MnRh$_{12}$Ir$_{3}$ (P4/mmm, no. 123) was studied in r2SCAN, where its calculated band gap with spin-orbit coupling equals 0.00 eV.

Within r2SCAN, EuPdSb (Pnma, no. 62) is found to have a nearest neighbours (Pd–Sb) of 2.73 Å and a nearest neighbours (Eu–Pd) of 3.22 Å.

Y$_{3}$Mg$_{3}$CuAgAu (P$\bar{6}$, no. 174) was studied in r2SCAN, where its elastic constant (C11) equals 93.3 GPa, its elastic constant (C12) equals 45.1 GPa, its elastic constant (C13) equals 60.0 GPa, its elastic constant (C33) equals 84.0 GPa and its elastic constant (C44) equals 39.2 GPa.

MgTa$_{5}$Ru$_{6}$ (Immm, no. 71) was studied in r2SCAN, where its formation energy equals -0.43 eV/atom.

Within r2SCAN, Ta$_{3}$Nb$_{2}$ (I4/mmm, no. 139) is found to have a reflectance (450 nm) of 47 %, a reflectance (550 nm) of 42 %, a reflectance (633 nm) of 49 % and a reflectance (650 nm) of 53 %.

Within r2SCAN+rVV10, LiGaHfBr6 (P-31c) is found to have a distance to the next valence band of 0.63 eV.

Within r2SCAN, Ca2Au4SnGe3 (P-4m2) is found to have a field gradient Vzz (Ca) of 0.82 ×10²¹ V/m², a field gradient's asymmetry (Ca) of 0.15, a quadrupole coupling size (Ca) of 0.813 MHz, a highest NQR line (Ca) of 0.174 MHz, a field gradient Vzz (Sn) of -10.3 ×10²¹ V/m² and a field gradient's asymmetry (Sn) of 0.00.

Within r2SCAN, LuRh4B4 (P42/nmc) (remark: metallic, and in good metals electrons carry most of the heat) is found to have a bulk over shear modulus of 2.50, a longitudinal sound speed of 6.13 km/s, a transverse sound speed of 3.13 km/s, a mean sound speed of 3.51 km/s, a Debye temperature of 463 K and a minimum lattice thermal conductivity of 1.4 W/(m K).